Simulation summary

With r2SCAN, we obtain for one extra Mg atom in titanium silicide TiSi₂ in Cmcm, no. 63 (on a Si site, having kicked out the Si atom) an atomic magnetic moment of magnesium of 0 μ_B, a defect relaxation volume of 25.5 Å3, a minimum Mg-Si distance of 2.42 angstrom and a minimum Mg-Ti distance of 2.59 angstrom. With r2SCAN, we obtain for vacancy-assisted Mg migration in titanium aluminum carbide Ti₂AlC in P6₃/mmc, no. 194 (substitutional on the Al site, paired with V_Al) a magnetic moment of Mg in the lowest-energy state of 0 μ_B, a relaxation volume Ω_rel of the lowest-energy state of 5.2 Å3, a nearest magnesium-titanium separation in the lowest-energy state of 2.93 angstrom and a nearest magnesium-aluminum separation in the lowest-energy state of 3.04 angstrom. With r2SCAN, we obtain for one extra Mg atom in tantalum aluminum carbide Ta₂AlC in P6₃/mmc, no. 194 (on an Al site, having kicked out the Al atom) an atomic magnetic moment of magnesium of 0 μ_B, a defect relaxation volume of 15.7 Å3, a minimum Mg-Al distance of 2.82 angstrom and a minimum Mg-Ta distance of 2.89 angstrom.